Computed values

Task: estimate the WC result for the (10-11) surface of Mg6PtAg2 in P-3m1 (11.0 Å film).
Answer: calculated bandgap energy 0.00 eV

Task: estimate the mBEEF result for TeAsCl in P6₃mc.
Answer: calculated bandgap energy 1.30 eV

Task: estimate the HSE12s+SOC result for the (100) surface of Ga5P4Sb in I-4 (8.8 Å film).
Answer: calculated bandgap energy 1.58 eV

Q: What does mBEEF give for Mg₂Sc₂Co in I4/mmm?
A: The calculated bandgap energy is 0.00 eV.

Task: estimate the HISS result for the (100) surface of Rh3Pt in I4/mmm (5.7 Å film).
Answer: calculated bandgap energy 0.00 eV

Q: What does N12 give for the (100) surface of TiNbO₄ in Pmma (3.9 Å film)?
A: The calculated bandgap energy is 0.00 eV.

Task: estimate the HSE06 hybrid DFT result for the (010) surface of AgZnGaS₃ in Cm (3.8 Å film).
Answer: calculated bandgap energy 3.33 eV

Task: estimate the HSE06 hybrid DFT result for BaAl₂Se₂Te₂ in Cccm.
Answer: calculated bandgap energy 2.90 eV

Q: What does DFT (PBEsol) give for the (101) surface of Co4Zn in I4/m (8.9 Å film)?
A: The calculated bandgap energy is 0.00 eV.

Q: What does rVV10 give for the (100) surface of CaHOF in Pmn2₁ (10.6 Å film)?
A: The calculated bandgap energy is 3.99 eV.

Task: estimate the DFT-LDA result for the (101) surface of Ba₄CaZn in P4/mmm (8.0 Å film).
Answer: calculated bandgap energy 0.00 eV

Task: estimate the DD-r2SCANH result for Cs₄AuBr₃ in Cmmm.
Answer: calculated bandgap energy 5.27 eV

Q: What does HSE06+D3 give for BiSb₃Se₄Te₂ in Cm?
A: The calculated bandgap energy is 1.03 eV.

Task: estimate the HSE06 hybrid DFT result for ordered Zn₀.₂Cd₀.₄Hg₀.₄Se₀.₄Te₀.₆ in Cm.
Answer: calculated bandgap energy 0.77 eV

Q: What does HSE06 hybrid DFT give for InAl2NAs2 in P3m1?
A: The calculated bandgap energy is 0.00 eV.

Task: estimate the r2SCAN+rVV10+SOC result for an isolated sheet of ordered W₀.₈Mo₀.₂S₁.₄Se₀.₆ in Cm (2 layers).
Answer: calculated bandgap energy 1.29 eV

Q: What does DFT (PBEsol) give for ordered RhAsTe₀.₂₅Se₀.₇₅ in R3?
A: The calculated bandgap energy is 0.67 eV.

Q: What does DFT (PBEsol) give for the (110) surface of NiBiO₄ in I4₁md (7.1 Å film)?
A: The calculated bandgap energy is 0.00 eV.

Q: What does HSE06 hybrid DFT give for the (010) surface of Cs2PdSb2 in Cmcm (15.1 Å film) (remark: doubtful: the k-points may have missed a band edge, or a crossing of bands)?
A: The calculated bandgap energy is 1.33 eV.

Q: What does optB88-vdW give for the (100) surface of LaNiRuGe₂ in I-4m2 (12.2 Å film)?
A: The calculated bandgap energy is 0.00 eV.

Task: estimate the HSEsol+SOC result for a (110)-cut slab of Sc₃BC₃ (about 12 Å thick (on the ordered crystal's own axes)).
Answer: calculated bandgap energy 0.00 eV

Task: estimate the HSE06 hybrid DFT result for TiNb5Mo4Co2 in I4mm.
Answer: calculated bandgap energy 0.00 eV

Q: What does HSE06 hybrid DFT give for Ag₂HgGeS₂Se₂ in Fmm2?
A: The calculated bandgap energy is 0.82 eV.

Task: estimate the HISS result for the (010) surface of ordered Sn₀.₅Ge₀.₅Te in Cm (10.7 Å film).
Answer: calculated bandgap energy 0.74 eV